Calculated properties

Formula  Case  Theory  Remark  Core-level Zn 2p3/2 binding-energy shift (relative to the substrate's own line) [eV]
fluorinated wurtzite ZnO(10-10), with 11.9 F per nm²  surface Zn atom (bonded to 3 O and 2 F; 1.4 Å below the adsorbate-free surface's top heavy atom) beside intact adsorbed aniline, coverage 0.75 per nm²  HSE06 ΔSCF on r2SCAN+rVV10 geometries  its lab check passed, but had no case like this; the surface is metastable, as it has a lower form; a bond of the surface opens  0.15